## gas-phase ion-pair dissociation e⁻ + TaF2Cl2 → TaFCl2⁺ + F⁻ + e⁻
ωB97M-V//ωB97X-D3(BJ) results
remark: not checked against measurements
0 K thermochemical limit for the reaction: 10.31 eV

## rhodium (Rh) (Fm-3m), under uniaxial compression along [100], all other stress components relaxed
PBEsol results
remark: not checked against measurements; in r2SCAN an instability sets in before the peak
compressive σ_ideal (Cauchy stress, first peak): 33.9 GPa
compressive strain (L0 − L)/L0 at the stress peak: 12 %